Simulation summary

* VHf2NbO8 [#35]: PET-OMat-S (machine-learned potential) compression modulus 201 GPa
* Li2CaMgP2O8 [#147]: SevenNet-0 (machine-learned potential) compression modulus 86 GPa
* ordered In0.5Ga0.5Sb [#156]: PBE+D3(BJ) compression modulus 44 GPa
* ordered In0.5Ga0.5N [#123], using the InScN2 cell parameters: DFT-PBEsol compression modulus 139 GPa